Simulation summary

Crystal  Symmetry  System  Method  Remark  Result
zircon (ZrSiO₄)  -  O vacancy, spin magnetic moments of 0 and 1 μB in charge states 0 and -1, respectively  DFT-r2SCAN  such energies were too low in their lab check  vertical optical ionization energy, electron to the conduction band, initial charge state -1 0.91 eV; vertical emission energy for radiative capture of a hole by the defect in charge state -1 4.32 eV
the aqueous cleavage of the Si-Si bond of Si(SiH3)(OH)2-SiH3 (a cluster model of silicon) by HF  -  4 further explicit waters, etchant at 1 mol/L, associative path  r²SCAN-D4/SMD//B3LYP-D4  this method missed its lab check; the change with temperature is unreliable  base-10 logarithm of the per-bond Eyring rate in s⁻¹ at 80 °C and an etchant concentration of 1 mol L⁻¹ 1.4
Zr in place of one Ni atom 3.4 Å below the ferromagnetic Ni(100) surface  -  -  RPBE on rescaled rev-vdW-DF2 geometries  the same calculation in rev-vdW-DF2 missed its lab check on pure metals  substitution energy ΔE_sub (Zr source: solid Zr, Ni sink: bulk ferromagnetic Ni) -0.88 eV; energy of segregation from the corresponding site 5.2 Å deep to this site (negative if favorable) 0.00 eV
amorphous InGaZnO_x (In/Ga/Zn molar ratio 1/4/1)  -  Ga atom (neighbours O at 1.84, 1.85, 1.90, 1.94 and 2.03 Å; nearest metal Zn at 2.98 Å; 2.53 Å from the defect) at interstitial H (charge +1; as a hydroxyl; nearest metals Zn at 2.4 Å, Ga at 2.5 Å, Ga at 2.5 Å, In at 2.7 Å and In at 2.8 Å)  LAK on r²SCAN geometries  such values missed their lab check; a learned potential made the glass  ⁷¹Ga NMR quadrupolar coupling parameter C_Q 16.9 MHz; electric field gradient asymmetry parameter 0.20
clean (111) surface of platinum  -  C atom (bonded to O and Mo, and to Pt of the surface; one of 3 alike) of intact adsorbed Mo(CO)6, coverage 0.94 × 10¹⁴ cm⁻²  RPBE ΔSCF on r²SCAN+rVV10 geometries  its lab check passed, but had no case like this; at best metastable, as a reacted form is lower  C 1s BE (vs. EF, one-point calibration to experiment) 285.84 eV
orthorhombic TaIr  Pmma  -  LAK  not checked against measurements; the lattice has imaginary phonons at 295 K in one or more functionals  resistivity–mean free path product for transport along a, constant-λ approximation 11.7 ×10⁻¹⁶ Ω m²; product of bulk resistivity and electron mean free path for current along b, with constant mean free path 6.44 ×10⁻¹⁶ Ω m²; ρ₀λ product along c (constant mean free path approximation) 10.5 ×10⁻¹⁶ Ω m²; ρλ averaged over directions at constant λ 8.94 ×10⁻¹⁶ Ω m²
(111) face of bare iridium  -  ordered monolayer of the thiol C7H8S (R-SH → RS* + ½ H2, R = benzyl), surface density 3.93 molecules per nm², 2 in each cell  BEEF-vdW on rev-vdW-DF2 geometries  not checked against measurements; a thicker slab probably binds a little more strongly  reaction energy per molecule relative to the uncoated surface and gas-phase molecules (negative = favorable) -1.65 eV
orthorhombic NiSi (nickel monosilicide)  Pnma  Ag randomly substituted for Ni, c = 3.1/100 per lattice site, or 6% relative to Ni sites only  r²SCAN on PBEsol geometries  -  DOS at EF 0.27 states/(eV atom)
gas-phase ligand-exchange reaction Rh(C₂H₅)Cl₂ + Zn(C₂H₅)₂ → Rh(C₂H₅)₂Cl + Zn(C₂H₅)Cl  -  -  ωB97X-D3(BJ)  a ground state's spin is unsure  molar reaction entropy ΔrS at T = 298 K and p = 1 bar -14.0 J/(mol K); ZPE contribution to the enthalpy of reaction 3.1 kJ mol⁻¹
amorphous InGaZnO_x (In/Ga/Zn molar ratio 3/2/1)  -  Ga atom (bonded to 5 O; 3.72 Å from the defect) at interstitial H (charge +1; as a hydroxyl; nearest metals Ga at 2.5 Å, In at 2.6 Å, In at 2.8 Å, In at 3.1 Å and In at 3.3 Å)  HSE06 on r²SCAN geometries  such values missed their lab check; a learned potential made the glass  ⁷¹Ga NMR quadrupolar coupling parameter C_Q 18.5 MHz
amorphous-phase In₂O₃  -  O atom (bonded to 3 In; 3.05 Å from the defect) at an O vacancy (charge +2; the missing O was bonded to 4 In; nearest metals In at 2.1 Å, In at 2.1 Å, In at 2.6 Å, In at 3.0 Å and In at 3.5 Å)  HSE06 on r²SCAN geometries  such values missed their lab check; a learned potential made the glass  C_Q(¹⁷O) 6.27 MHz
protonolysis reaction PtF₆(g) + HCOOH(g) → Pt(HCOO)F₅(g) + HF(g)  -  -  PW6B95-D3(BJ)//ωB97X-D3(BJ)  the same calculation in ωB97M-V missed its lab check on activation energies; strong spin-orbit coupling is left out  298 K activation enthalpy for the triplet channel measured from the separated-reactant asymptote 0.2 kJ mol⁻¹
indium zinc oxide (amorphous, 2 In per 1 Zn)  -  O atom (bonded to 3 In and 1 Zn; 3.46 Å from the defect) at interstitial H (charge -1; as a hydroxyl; nearest metals Zn at 2.4 Å, In at 2.5 Å, Zn at 2.8 Å, Zn at 2.8 Å and Zn at 2.9 Å)  HSE06 on r²SCAN geometries  such values missed their lab check; a learned potential made the glass; it may ionize in a larger cell; metals trap two of the electrons, and in HSE06 such forms are almost never as stable as charge +1; includes a lasting rearrangement of the glass  C_Q(¹⁷O) -2.68 MHz
orthorhombic TiSi (titanium monosilicide)  Pnma  interstitial Ga  optB86b-vdW on r²SCAN geometries  not checked against measurements; it pushes an atom of Si off its site  heat of solution of Ga from bulk gallium 4.02 eV
(2×1)-reconstructed Ge(100) surface with each dimer atom capped by a single I  -  etch step (*Ge)2(*GeI)GeI + HI(g) → (*Ge)2GeI2 + *GeHI (HI breaking the Ge-Ge dimer bond), 1.28 nm² slab model  r²SCAN+rVV10  this method missed its lab check on barriers  Ea (from the adsorbed state) 2.39 eV; transition-state energy relative to the separated reactants 2.17 eV; ΔE‡_rev 1.03 eV; Ea,overall (largest value of later-state energy minus earlier-state energy) 2.39 eV
SiO₂ layer on the (111) surface of silicon  -  Si atom (bonded to 3 O at 1.61 to 1.63 Å and 1 Si at 2.33 Å; 1.2 Å from the defect's centre; 2.3 Å into the amorphous SiO2 from the interface) at an O vacancy (charge 0; 2.5 Å into the amorphous SiO2 from the interface) in a stack  PBEsol ΔSCF on HSE06 geometries  atoms' shifts narrowly missed their lab check; one small model of the interface; the frozen core made Si's shifts 12% too large in test molecules  defect-induced shift in the Si 2p binding energy of the same atom -0.64 eV; Si 2p ΔBE, initial-state part (with defect minus without, same atom) -0.24 eV; core-hole screening contribution to the Si 2p shift with respect to the same atom in the absence of the defect -0.40 eV
PtSSe-on-ZrS₂ bilayer, with the PtSSe layer ordered S-Pt-Se upward, going from AbC AcB to AbC BaC stacking by sliding  -  stacking sequence read from the bottom up, capital letters denote anions, lattice-matched by strain  optB86b-vdW  not checked against measurements; sensitive to the choice of valence shells  Eb in AbC AcB stacking 22.10 meV Å⁻²; sliding barrier out of AbC AcB stacking 19.97 meV per unit cell; area-normalised sliding barrier from the AbC AcB stacking 1.741 meV Å⁻²; sliding barrier out of AbC BaC stacking 11.89 meV per unit cell; peak shear stress τ_max, sliding from the AbC AcB stacking 378 MPa
2H-molybdenum disulphide  -  substitutional Sn on the S site  DD-RSH-CAM  -  0–0 transition energy for electron capture starting from charge state 0 0.74 eV; classical NMP barrier (e⁻ capture, initial charge state 0) 0.59 eV; luminescence band maximum for radiative capture of an electron by the defect with charge 0 0.59 eV
amorphous Ga2O3  -  Ga atom (bonded to 4 O; 3.90 Å from the defect) at an O vacancy (charge +2; the missing O was bonded to 3 Ga; nearest metals Ga at 1.6 Å, Ga at 2.0 Å, Ga at 2.1 Å, Ga at 3.6 Å and Ga at 3.6 Å)  DFT-r2SCAN  such values missed their lab check; a learned potential made the glass; includes a lasting rearrangement of the glass; the sign means little, as η is near 1  ⁷¹Ga NMR quadrupolar coupling parameter C_Q 9.6 MHz; electric field gradient asymmetry parameter 0.96
free-standing ZrO₂ slab (parent phase: polar orthorhombic Pca21, orientation: (100), cation layers: 6)  -  Ps ∥ c, clean 1×2 surface supercell, 1 Ta_Zr and 1 N_O per 51 Å² cell, placed in cation layer 2  one-shot HSE06 on r²SCAN+rVV10 orbitals and geometries  not checked against measurements; the doped film is only metastable; the k-mesh can miss a band edge  ionisation energy I for the face near the dopant sites 8.13 eV; IP (far surface) 8.19 eV; surface electron affinity on the side of the slab closer to the dopants 3.06 eV; electron affinity (EA) at the face farther from the dopants 3.12 eV; computed band gap (counting any surface states) 5.07 eV
OH-terminated α-cristobalite SiO₂(101) with 4.9 single Si-OH groups per nm²  -  band of the twist of CH2 bonded to C and O (the higher in wavenumber of 2 such; one mode per cell) at the reacting site after the step O-HfCl3* + glycol → O-HfCl2(OCH2CH2OH)* + HCl (earlier: HfCl4 binds at O-H and loses Cl as HCl), A_cell = 1.6 nm²  DFT-PBEsol  such values missed their lab check in r2SCAN+rVV10; another conformer than in r2SCAN+rVV10; the product may have lower forms  harmonic normal-mode frequency 1247 cm^-1
AlN (aluminum nitride)  -  substitutional Ti on the Al site, charge 0, spin 1/2, about Cs symmetry, nucleus: N with 3 Al at 1.86 to 1.88 Å and 1 Ti at 2.00 Å, 2.0 Å from the atom with the most spin, mean of 2 alike  r²SCAN on HSE06 geometries  -  e²Qq/h (¹⁴N) -0.53 MHz; spin density integrated over the atom's Voronoi cell 0.021 electrons
rutile TiO₂/GeO₂ (101) superlattice  -  layers alternately 3 and 1 cation planes thick, unstressed cell, SG P21/c  r²SCAN+rVV10  not checked against measurements  oxygen character of the valence-band-edge states 0.99; normalised weight w_Ti at the conduction band edge 0.96
Ga vacancy near the Al₂O₃/Ga-terminated GaAs(001) interface  -  site 3.2 Å inside GaAs from interface 1, where the upper (001) face of GaAs, terminated by cations, meets Al₂O₃, with 4 As nearest neighbours  DFT-HSE06  one site in one model; includes a wider rearrangement of the stack; not converged with the cell's size; this method missed its lab check  effective correlation energy U for defect charge q = -1 0.22 eV; effective correlation energy U for defect charge q = -2 -0.40 eV
reaction HiPr-amd* → iPr-amd* + H* on Al-terminated NiAl(100)  -  HiPr-amd: N,N'-diisopropylacetamidine, iPr-amd: N,N'-diisopropylacetamidinate  optB88-vdW//rev-vdW-DF2  the same calculation in rev-vdW-DF2 missed its lab check  activation barrier relative to the adsorbed reactant 1.02 eV; TS energy vs. gas-phase reactant -1.88 eV
H₃PO₄-assisted hydrolysis of the Si–O bond in the SiO₂ cluster model Si(OSiH₃)(OH)₂-OH in aqueous solution  -  3 additional explicit water molecules, 1 M etchant, associative pathway, not the lowest path found  LC-ωPBE-D3(BJ)/SMD//B3LYP-D4  this method missed its lab check; the vibrations don't confirm a saddle  Gibbs free energy of activation ΔG‡ at 25 °C for the greatest climb from the reactants or any previously reached minimum 77.0 kJ mol⁻¹
gaseous P4  -  name: tetraphosphorus  binary-encounter-Bethe (BEB) theory on G0W0 levels//ωB97X-D3(BJ)  this method missed its lab check  maximum total electron ionization cross section σ_max 15.4 Å²
clean α-Al₂O₃(0001) surface  -  Ti atom (bonded to 4 F, and to 3 O of the surface) of intact adsorbed TiF4, coverage 0.73 × 10¹⁴ cm⁻²  r²SCAN ΔSCF on r²SCAN+rVV10 geometries  its lab check passed, but had no case like this; partly dissociated, with a bond stretched by over 18%; its calibration, in a metal, may not carry over; less sure, as electrons probably drifted into a level that the hole pulls down; less sure for a transition metal in a compound  Ti 2p3/2 binding energy (referenced to the vacuum level of the adsorbate-free surface, calibrated to one measured line) 464.46 eV
gallium zinc oxide (amorphous, 1 Ga per 1 Zn)  -  Ga atom (bonded to 4 O; 3.85 Å from the defect) (the lower in coupling of 2 such) at an O vacancy (charge +2; the missing O was bonded to 1 Ga and 3 Zn; nearest metals Ga at 2.1 Å, Zn at 2.7 Å, Zn at 2.8 Å, Zn at 2.9 Å and Ga at 3.2 Å)  LAK on r²SCAN geometries  such values missed their lab check; a learned potential made the glass; includes a lasting rearrangement of the glass  ⁷¹Ga NMR quadrupolar coupling parameter C_Q -16.6 MHz
surface reaction SiH₂I₂* → SiHI₂* + H* on CsCl-type RuSi (110), Ru/Si-terminated, carrying 12.3 O per nm² beforehand  -  lateral cell area: 0.97 nm²  harmonic transition-state theory on rev-vdW-DF2  this method missed its lab check on clean surfaces' barriers; the surface itself rearranges; the layer rearranges into a lower form than its reference; it may split as it lands; the layer has a lower arrangement that the search missed; counts from the reactant's rearranged layer; the search may have missed a lower arrangement of the layer; may include a further rebuilding of the surface  log₁₀ of the forward rate constant kf (s⁻¹) at 200 °C 2.8; log₁₀ of the forward rate constant kf (s⁻¹) at 300 °C 4.4; log₁₀ of the forward rate constant kf (s⁻¹) at 400 °C 5.6
free-standing Hf₀.₅Zr₀.₅O₂ slab (parent phase: polar orthorhombic Pca21, orientation: (101), cation layers: 8)  -  polar along c, Hf and Zr ordered in alternate layers, after adsorption of 3 H₂O on each face of the 37 Å² cell  one-shot HSE06 on r²SCAN+rVV10 orbitals and geometries  not checked against measurements; the bare film is only metastable; it may have no barrier to the lower form; sensitive to the arrangement of H; only metastable  IP − IP_bare (each from the bulk valence band edge and averaged over both faces) -0.40 eV
ferroelectric o-phase (Pca21) ZrO₂ (001) layer between two grounded Ti-terminated TiN (111) contacts  -  10 cation planes thick, rock-salt TiN strained to fit the film, abrupt single-domain model, polarization counted from cubic fluorite, at the interface that the polarization points toward  r²SCAN+rVV10  not checked against measurements; the film reconstructed here  areal density of O(film)–Ti(electrode) contacts 22.5 per nm²; smallest interatomic separation between film-side O and electrode-side Ti 2.01 Å; average O(film)–Ti(electrode) contact distance 2.15 Å; areal density of Zr(film)–Ti(electrode) contacts 22.5 per nm²; smallest interatomic separation between film-side Zr and electrode-side Ti 2.74 Å; average Zr(film)–Ti(electrode) contact distance 3.19 Å